First-principles data

We ran transition-state theory on ωB97M-V//r²SCAN+rVV10 on trichloro(cyclopentadienyl)hafnium adsorbed on a full inhibitor layer of aniline (bound by aniline + OH* → C6H6N* + H2O; 4.2 per nm²) on amorphous HfO2 with 6.7 OH per nm² (1.19 nm² cell, gas at 10 Pa) (remark: not checked against measurements; one patch of a glass that a learned potential made; with estimated vibrations) and found that its log10 of the equilibrium fractional coverage by the intact molecule at 250 °C, ignoring reactions is -8.1.